Computed values

| formula | symmetry | case | theory | remark | static dielectric constant |
|---|---|---|---|---|---|
| YBi2O4Cl | P4/mmm | +1.5% biaxial strain in the (110) plane | DFT-PBEsol | - | 27.8 |
| rhombohedral Ag6SiMoO8 | R3 | - | DFT-PBE | doubtful | 9.4 |